r2SCAN-D4/SMD//B3LYP-D4 with 12 explicit outer waters predicts that NH₃ binding to [Co(NH₃)₃(H₂O)₃]²⁺ in water (giving [Co(NH₃)₄(H₂O)₂]²⁺ + H₂O) (remark: the same calculation in ωB97M-V/SMD missed its lab check; the method's mean absolute error on like measurements is 1.9 log units) has a log10 of the binding constant at 25 °C of 1.8.

DFT (r2SCAN) gives regular In–O bond near the interface between amorphous In₃GaZn₂O₈ and amorphous Al₂O₃ on top of it (3.3 Å into the amorphous In3GaZn2O8 from interface 2, total charge 0, reaction: among the atoms of In-O + HF, a step that breaks Zn-O and O-H and forms Zn-O, Zn-O and O-H) (remark: one path at one site in one model; not checked against measurements) an energy of the initial state relative to the neutral site alone and HF in the gas of -0.84 eV and an energy of the final state relative to the neutral site alone and HF in the gas of -1.17 eV.

ωB97M-V//r2SCAN+rVV10 predicts that HfCp2Cl2 adsorbed on hydroxylated monoclinic ZrO2(-111), with 4.5 bridging OH per nm² (coverage 0.75 × 10¹⁴ cm⁻², molecular state) (remark: not checked against measurements; partly dissociated, with a bond stretched by over 18%; at best metastable, as a reacted form is lower in r2SCAN+rVV10; a bond of the surface opens) has an adsorption energy (negative if bound) of -1.72 eV.

r2SCAN+rVV10 gives the reaction O-H* + O-GaEt2* → (O)2GaEt* + C2H6 (later ligand exchange; following O-H* + GaEt3 → O-GaEt2* + C2H6; the grafted Ga is bonded to one O and one OH of the surface) on hydroxylated wurtzite ZnO(0001), with 5.6 bridging OH per nm² (1.08 nm² cell) (remark: not checked against measurements; the polar slab has an unscreened field) a reaction energy (to the separated products, at the best site found) of 0.57 eV.

DFT (LDA) gives TiO₂:Al (rutile, 2 Al_Ti + 1 V_O in 8 f.u.) (IrO₂-clamped (110) epitaxial film, most stable arrangement identified, space group Cm) (remark: not checked against measurements) a calculated band gap of 2.22 eV.

HISS + transition-state theory with r2SCAN prefactors gives oxygen vacancy in amorphous mixed Ga–Zn oxide, metal ratio Ga:Zn = 2:1 (mean value over samples) (remark: a learned potential made the glass; not checked against measurements) a log10 of the defect's diffusivity in cm²/s (charge +2, at 100 °C) of -26.0, a log10 of the defect's diffusivity in cm²/s (charge +2, at 200 °C) of -20.8, a log10 of the defect's diffusivity in cm²/s (charge +2, at 300 °C) of -17.4 and a log10 of the defect's diffusivity in cm²/s (charge +2, at 400 °C) of -15.0.

rev-vdW-DF2 gives the reaction Ta(NH)Cl3* → Ta(HCl)NCl2* on N-terminated ε-TaN(10-11) (remark: this method puts whole depositions too far uphill) a reaction energy (each species adsorbed separately) of 1.59 eV.

transition-state theory on rev-vdW-DF2//r2SCAN+rVV10 gives the reaction BuNH2 → C4H10N* + H* (by N-H scission, opening one of the surface's Si-N bonds; BuNH2 = butylamine) on non-crystalline Si₃N₄ with 4.3 surface NH₂ and 4.3 surface NH per square nanometer (1.16 nm² supercell, gas pressure 10 Pa) (remark: this method missed its lab check on sticking probabilities; its edge-sharing tetrahedra may be unusually reactive; one patch of a glass that a learned potential made; the product can fall back, so it assumes a further step that takes 1 s; the slab has a lower form; with estimated vibrations) a log10 of the net rate per site in s⁻¹, ignoring competing reactions (150 °C) of -10.6, a log10 of the net rate per site in s⁻¹, ignoring competing reactions (250 °C) of -10.2, a log10 of the net rate per site in s⁻¹, ignoring competing reactions (350 °C) of -10.9 and a log10 of the net rate per site in s⁻¹, ignoring competing reactions (450 °C) of -11.4.

transition-state theory on optB88-vdW//r2SCAN+rVV10 gives the reaction O-H* + HfCl4 → O-HfCl3* + HCl at a full inhibitor layer of butanoic acid (bound by nPrCOOH + OH* → C4H7O2* + H2O; 3.4 per nm²), less one molecule per cell, on a-SiO₂ (4.1 OH/nm²) (1.45 nm² supercell, gas pressure 10 Pa) (remark: not checked against measurements; an unconfirmed saddle; one patch of a glass that a learned potential made; the separated products may be too high; the slab has a lower form; with estimated vibrations) a log10 of the net rate per site in s⁻¹, ignoring competing reactions (150 °C) of 2.5, a log10 of the net rate per site in s⁻¹, ignoring competing reactions (250 °C) of 4.1 and a log10 of the net rate per site in s⁻¹, ignoring competing reactions (350 °C) of 4.1.

CCSD(T)//ωB97X-D3(BJ) gives the gas-phase ion-pair formation e⁻ + Si(CF3)Cl2 → SiCl2⁺ + CF3⁻ + e⁻ (remark: not checked against measurements) a thermochemical threshold energy at 0 K of 9.55 eV.

transition-state theory on rev-vdW-DF2//r2SCAN+rVV10 predicts that the reaction [CH3O3S]* + MoO2Cl2 → Cl* + [CH3O3S]MoO2Cl* at a full inhibitor layer of methanesulfonic acid (bound by MeSO3H → CH3SO3* + ½ H2; 5.9 per nm²) on clean Mo(110) (1.54 nm² supercell, gas pressure 10 Pa) (remark: not checked against measurements; a product has no bond to the surface, and might desorb; the product can fall back, so it assumes a further step that takes 1 s; the top may be a constrained point on the way into the layer; with estimated vibrations) has a log10 of the net rate per site in s⁻¹, ignoring competing reactions (250 °C) of -13.6, a log10 of the net rate per site in s⁻¹, ignoring competing reactions (400 °C) of -12.2 and a log10 of the net rate per site in s⁻¹, ignoring competing reactions (550 °C) of -12.5.

ωB97M-V//ωB97X-D3(BJ) gives gaseous Ta(NH2) (name: amidotantalum) (remark: not checked against measurements) a vertical electron affinity of 0.11 eV, an adiabatic electron affinity of 0.16 eV and an anion vertical detachment energy of 0.23 eV.

HSE06 on r2SCAN+rVV10 geometries gives a free-standing (100) film of 6 cation layers cut from polar orthorhombic (Pca21) Hf0.5Zr0.5O2 (polar axis c, Hf and Zr in alternate planes, with 1 × (O added as a peroxide) on each face per 26 Å² cell) (remark: this method missed its lab check; the k-mesh can miss a band edge) an ionisation energy (from the bulk band edge, polarization's positive face) of 8.41 eV and an ionisation energy (from the bulk band edge, polarization's negative face) of 8.60 eV.

RPBE ΔSCF on r2SCAN+rVV10 geometries predicts that a surface Ru atom (bonded to 6 Al and 4 Ru, and to C and O of the adsorbate; 0.1 Å above the adsorbate-free surface's top heavy atom) beside intact adsorbed HCHO on bare RuAl(110) (coverage 1.00 per nm²) (remark: its lab check passed, but had no case like this; its calibration, in a metal, may not carry over) has a core-level Ru 3d5/2 binding energy (from the Fermi level, calibrated to one measured line) of 278.99 eV.

DFT (r2SCAN) gives a Zn atom (bonded to 4 O; 2.94 Å from the defect) at an O vacancy holding two H (charge +2; as one H on metal and a hydroxyl; the missing O was bonded to 1 In, 1 Ga and 2 Zn; nearest metals Ga at 1.7 Å, Zn at 2.1 Å, Zn at 2.3 Å, In at 2.8 Å and Ga at 3.5 Å) in amorphous In-Ga-Zn oxide (In:Ga:Zn = 1:3:2) (remark: not checked against measurements; a learned potential made the glass; without the cell's charged background, about 0.2 eV higher per unit of positive charge; with the core hole its sign may differ) an initial-state Zn 1s binding-energy shift (relative to its element's mean in the defect-free film) of -0.03 eV and an initial-state Zn 1s binding-energy shift (relative to the same atom without the defect) of -0.03 eV.

DFT (LDA) gives TiO₂:Sn (rutile, 1 Sn_Ti in 8 f.u.) (epitaxial (110) film, 0% misfit strain, C2/m phase, ideal rutile frame with a ≤ b) (remark: the same calculation in r2SCAN+rVV10 missed its lab check; r2SCAN+rVV10 missed a lab check of how strain shifts anatase's soft mode; undoped rutile TiO2 comes out much too soft) a soft-mode frequency along a of 33 cm-1, a soft-mode frequency along b of 33 cm-1, a soft-mode frequency along c of 93 cm-1, a soft-mode share of the ionic permittivity along a of 0.70, a soft-mode share of the ionic permittivity along b of 0.70 and a soft-mode share of the ionic permittivity along c of 0.53.